Calculated properties

r2SCAN meta-GGA gives the (001) surface of intermetallic Nb3Co2Au3 in #10 (remark: on (001), next to Au) an E_a(H2O(g) dissociative adsorption, r2SCAN) of 1.69 eV, a r2SCAN activation energy for dissociation of adsorbed H2O of 1.93 eV, a transition-state (TS) energy for H2O splitting at the r2SCAN level of 1.69 eV and a r2SCAN dissociative adsorption energy of H2O (adjacent fragments) of 1.41 eV.
r2SCAN meta-GGA predicts that the (101) surface of FeNiP (iron nickel phosphide) in #129 has a vacuum work function of 4.72 eV.
r2SCAN meta-GGA gives SrLaAlTiO6 in R3 a crystal density of 5.80 g cm⁻³, an energy above the convex hull of competing phases of 8 meV atom⁻¹ and a cohesive energy of 6.63 eV atom⁻¹.
r2SCAN meta-GGA predicts that NaCo12Ni8InGaB6 in F-43m has a crystal density of 8.21 g cm⁻³, an energy above the convex hull of competing phases of 91 meV atom⁻¹, a cohesive energy of 4.86 eV atom⁻¹ and a N(E_F) of 0.64 per eV per atom.